{"compound": "Ru-Co-Ni compound RuCo2Ni", "space_group": "P4/mmm, tetragonal", "method": "optB88-vdW", "formation energy from the elements [eV atom⁻¹]": 0.14}
{"compound": "Ta2NbSi6", "space_group": "C222", "method": "GGA-PBEsol", "remark": "doubtful: it includes the strain energy of another functional's geometry", "formation energy from the elements [eV atom⁻¹]": -0.60}